Computed values

Within LAK on r2SCAN geometries, an O atom (bonded to 3 In and 1 Zn; 3.72 Å from the defect) at interstitial H (charge -1; as a hydroxyl; nearest metals Ga at 2.3 Å, Zn at 2.6 Å, In at 2.8 Å, In at 2.8 Å and Zn at 2.9 Å) in a-InGaZnO$_{4}$ (low density, 5.53 g/cc) (remark: such values missed their lab check; a learned potential made the glass; it may ionize in a larger cell; metals trap two of the electrons, and in HSE06 such forms are almost never as stable as charge +1; includes a lasting rearrangement of the glass) is found to have a ¹⁷O quadrupolar coupling constant C_Q of -2.14 MHz.